First-principles data

Crystal; Case; Method; In–O distance for the bond formed in the reaction, in the product [Å]
hydroxylated cubic bixbyite In2O3(111) with 3.4 bridging OH groups per nm²; reaction O-H* + InMe2(OiPr) → O-InMe(OiPr)* + CH4 (first ligand exchange), 1.78 nm² slab cell; r2SCAN+rVV10; 2.11